Calculated properties

[r²SCAN] YSc₂ZrSb₂ (I4mm), neutral vacancy on the Zr sublattice, 30-atom cell, from the pure elements: E_f = 1.6 eV
[HSE] Sc3NiAl5 (P31m), neutral Sc-on-Al antisite (6-fold site), 27-atom cell, from the pure elements (remark: doubtful: it includes the strain energy of another functional's geometry): E_f = 1.4 eV
[GGA-PBEsol] RbCl₂F (Cm) (remark: doubtful): harmonic average of the effective mass of holes over crystal directions = 4.198 m0
[PET-MAD-S 1.6 (machine-learned potential)] Sc2In2S (R-3m): lowest zone-centre optic mode frequency (negative when imaginary) = 46.65 cm-1
[GGA-PBEsol] M'-yttrium tantalate, Ru replacing Ta, 1 in 4 (remark: doubtful: differences from other cells or methods may come from unequal k-meshes, smearings or other settings): max. atomic spin moment m_s = 1.526 μB
[PET-OMat-S (machine-learned potential)] TiV₂Cr (P4/mmm): lowest zone-centre optic mode frequency (negative when imaginary) = 132.8 cm-1
[LDA] MnBi₂GeS₆ (R3) (remark: not the ground state): max. atomic spin moment m_s = 2.839 μB
[GAM] 4H-silver (P6₃/mmc), substitutional Mo (site 1 of 2), 1 in 36: density of electronic states g(E) within roughly 0.4 eV on either side of the Fermi level = 0.357 states/eV per atom